CaCl2F8 (P4/mcc, No. 124) by r2SCAN+rVV10 -> density 2.64 g/cm³, energy above competing phases 49 meV/atom, cohesive energy 2.74 eV/atom
MoS2 (P-62c, No. 190) by r2SCAN+D4 -> density 4.69 g/cm³, energy above competing phases 12 meV/atom [measured: MoS2 (molybdenite, P63/mmc): density 4.9982 g/cm³ (299 K, X-ray diffraction)]
LuIrBe4 (F-43m, No. 216) by DFT (r2SCAN) -> density 9.81 g/cm³, cohesive energy 4.96 eV/atom
Pr2Cd6O8(O2) (C2/m, No. 12) by DFT (r2SCAN) -> density 6.72 g/cm³, energy above competing phases 48 meV/atom
MgSiF6 (R-3, No. 148) by r2SCAN+rVV10 -> density 3.21 g/cm³, energy above competing phases -73 meV/atom, cohesive energy 5.14 eV/atom
Nb5Ru4B (Pm, No. 6) by DFT (r2SCAN) -> density 9.80 g/cm³, energy above competing phases 35 meV/atom, cohesive energy 6.74 eV/atom, states at Fermi level 0.65 per eV per atom
Ge3WN4 (P1, No. 1) by DFT (r2SCAN) -> density 7.11 g/cm³, energy above competing phases 23 meV/atom, cohesive energy 5.09 eV/atom, states at Fermi level 0.06 per eV per atom
Y3GeTaCl5 (P2_1/m, No. 11) by r2SCAN+rVV10 -> density 4.66 g/cm³, energy above competing phases 75 meV/atom, cohesive energy 5.19 eV/atom, states at Fermi level 0.17 per eV per atom
TaZn (Pnma) by DFT (r2SCAN) -> density 13.03 g/cm³, energy above competing phases 124 meV/atom, cohesive energy 4.73 eV/atom, states at Fermi level 0.61 per eV per atom
Cu2Mo2S5 (P2_1, No. 4) by r2SCAN+rVV10 -> density 4.94 g/cm³, energy above competing phases 36 meV/atom, cohesive energy 4.66 eV/atom
Co4SbTe3 (P6_3/mmc, No. 194), nonmagnetic calculation by DFT (r2SCAN) -> density 9.04 g/cm³, cohesive energy 3.47 eV/atom, states at Fermi level 0.672 per eV per atom
AgVNO5 (Cmmm, No. 65) by r2SCAN+U+rVV10 -> density 3.44 g/cm³, energy above competing phases 134 meV/atom